Calculated properties

PbRhIrSc3 [I4/mmm] (I4/mmm atomic arrangement with 100% mixed pairs) was studied in DFT (PBEsol), where its average DOS within approximately ±0.4 eV of the Fermi level equals 0.567 states/eV per atom.